LDA run on ordered Ga0.5Al0.5Te [P-6m2, hexagonal] finished: formation energy = -0.31 eV/atom